PET-MAD-S 1.6 (machine-learned potential) run on MgCu2O3 [Pmmn], +3% shear strain between [100] and [001] finished: energy difference ΔE with respect to the unstrained lattice = 1.692 meV atom⁻¹, τ = 1.802 GPa
PBEsol run on Ag4Tl4S6TeSe [#1], uniaxial [001] strain of +2.4% finished: energy difference ΔE with respect to the unstrained lattice = 1.881 meV atom⁻¹, applied uniaxial stress (σ > 0 for tension) = 0.973 GPa
PBEsol run on Hg3Zn3Se4Te2 [#8], under biaxial strain of +0.8% in the (100) plane finished: energy difference ΔE with respect to the unstrained lattice = 0.694 meV atom⁻¹, mean in-plane stress σ∥ (positive = tensile) = 0.528 GPa
r2SCAN run on In7P5As2 [#119], under biaxial strain of +4.5% in the (100) plane finished: energy difference ΔE with respect to the unstrained lattice = 41.03 meV atom⁻¹, mean in-plane stress σ∥ (positive = tensile) = 5.252 GPa
rigid-ion Morse (force field) run on Sr2Fe2O5 [Pbcm], +1.6% uniaxial strain along [010], other dimensions held (remark: doubtful: it relaxed to a cell whose proportions differ from the given one's by over 8%) finished: energy difference ΔE with respect to the unstrained lattice = 2.081 meV atom⁻¹, applied uniaxial stress (σ > 0 for tension) = 3.040 GPa
HSE06 run on φ-AgIn2, uniaxial [110] strain of +1% (remark: doubtful: the k-mesh, or the interpolation on it, may be too coarse) finished: energy difference ΔE with respect to the unstrained lattice = -0.027 meV atom⁻¹, applied uniaxial stress (σ > 0 for tension) = -0.186 GPa
r2SCAN+D3(BJ) run on WMo3S4Te4 [P-6m2], +1.5% shear strain between [11-20] and [1-100] finished: energy difference ΔE with respect to the unstrained lattice = 0.562 meV atom⁻¹, τ = 0.744 GPa
PET-OMAD-S (machine-learned potential) run on Zn2SiO4-V [Imma], -1.5% biaxial strain in the (001) plane finished: energy difference ΔE with respect to the unstrained lattice = 4.005 meV atom⁻¹, mean in-plane stress σ∥ (positive = tensile) = -4.443 GPa